DFT results

TiSiC₂ (Cm), at p = 6 GPa / TPSS / calculated smallest direct gap 0.992 eV